DFT results

Al₂BIr₆ in Fm3̄m, No. 225, (111) face, thickness t = 4.5 Å
functional: rMS-RPBEl
work function: 5.36 eV

CaIn₂Ni₂ in I4/mmm, No. 139, (100) face, thickness t = 6.5 Å
functional: HSE06
calculated energy band gap: 0.00 eV

In₃Li₂NaNb₃Rh₃ in Imm2, No. 44
functional: PBEsol
vt (polycrystal): 2.799 km s⁻¹
Debye temperature derived from elastic moduli: 370.6 K

BeOsSi in I4mm, No. 107
functional: SG4
cell volume per atom: 11.2 Å³/atom

F₆FrMnRb in F4̄3m, No. 216, (110) face, thickness t = 6.3 Å
functional: PBEsol
VBM depth below vacuum: 6.63 eV

CuAu-type IrNb, rhodium atom occupying a niobium lattice site (Rh(Nb)), 12.5% Rh doping
functional: OFR2
D(E) averaged from about 0.4 eV below to about 0.4 eV above EF: 0.793 states/eV per atom

CaB2SnO6 in R-3, neutral Ca vacancy, 40-atom cell, from the pure elements
functional: r2SCAN
energy of formation: 11.91 eV

cubic Ge₂In₂O₇, tellurium atom occupying a germanium lattice site (Te(Ge)), sublattice concentration 1/8
functional: r²SCAN+rVV10
remark: doubtful: it includes the strain energy of another functional's geometry
ΔE_sub: 3.81 eV